DFT results

chalcopyrite LiAlTe2, substitutional Co on the Al site (CoAl), site fraction 1/10 by r²SCAN => theoretical widest gap near the Fermi level 1.065 eV, theoretical gap between filled and empty levels 0.396 eV